With BEEF-vdW, we obtain for triclinic Ir4Al5 (P-1, #2) a mean density of states in a window of roughly ±0.2 eV centred on E_F of 0.278 states/eV per atom. Calculations on orthorhombic V3WCN2 (Imm2, #44) (under biaxial strain of +2.4% in the (010) plane) with GGA-PBEsol yield a mean density of states in a window of roughly ±0.2 eV centred on E_F of 0.638 states/eV per atom, an E_strain of 24.84 meV/atom and an avg. in-plane stress (+ = tension) of 16.00 GPa. Calculations on orthorhombic IrSn4 (Ccce, #68) (under biaxial strain of -2.4% in the (010) plane) with r2SCAN meta-GGA (remark: doubtful) yield a mean density of states in a window of roughly ±0.2 eV centred on E_F of 0.289 states/eV per atom. With HSE06 hybrid DFT, we obtain for tetragonal Ru3IrNiAl5 (P4mm, #99) a mean density of states in a window of roughly ±0.2 eV centred on E_F of 0.266 states/eV per atom. Calculations on rhombohedral CdSc4Ir2 (R-3m, #166) with rMS-RPBEl yield a mean density of states in a window of roughly ±0.2 eV centred on E_F of 0.667 states/eV per atom. Calculations on hexagonal Mo2AlN (P63/mmc, #194) (at the lattice parameters of Mo2CrN) with GGA-PBEsol yield a mean density of states in a window of roughly ±0.2 eV centred on E_F of 0.900 states/eV per atom. Calculations on Zr3Pd2NiAl3 (P-62m) (-1% uniaxial strain along [11-20]) with TASK yield a mean density of states in a window of roughly ±0.2 eV centred on E_F of 0.369 states/eV per atom. Calculations on monoclinic TiAsTe4 (P2/m, #10) with r2SCAN meta-GGA (remark: doubtful: the k-mesh, or the interpolation on it, may be too coarse) yield a mean density of states in a window of roughly ±0.2 eV centred on E_F of 0.443 states/eV per atom.